DFT results

formula	symmetry	case	theory	d_min(Si–Si) at peak stress (neighbor pairs of the unstrained lattice) [Å]	maximum Si-Si distance at maximum stress among pairs that are neighbors at zero strain [Å]	minimum Si–Zn distance at maximum stress among atoms that are neighbors in the unstrained crystal [Å]	longest Si-Zn distance at maximum stress among pairs that are neighbours in the undeformed lattice [Å]
Si	#227	ordered alloy with Zn substituting for 1 of 16 Si atoms, neutral Si15Zn cell of symmetry F-43m, in tension along [111], other stresses relaxed	r2SCAN meta-GGA	2.35	2.87	2.57	2.58